First-principles data

Calculations on β-Ga₂O₃:I (C2/m) with [I] = 3.2×10²¹ cm⁻³ (5.56% of the O sites) (periodic array of neutral dopants, site beside 3 Ga (1 of them tetrahedral), at the undoped r2SCAN lattice, no spin-orbit coupling) with LAK on r2SCAN geometries (remark: not checked against measurements; the valence band edge is ill-defined) yield a calculated mean position of the second-lowest impurity band in the band gap with respect to the valence band top of 0.54 eV, a calculated onset of the second-lowest impurity band in the band gap above the VBM of 0.37 eV, a calculated upper band edge of the 2nd-lowest gap impurity band above the VB edge of 0.85 eV, a filling of the second-lowest impurity band in the gap of 100 %, a fraction on the iodine atom of the second-lowest impurity band in the gap of 37 % and a weight on atoms neighboring I of the second-lowest impurity band in the band gap of 5 %.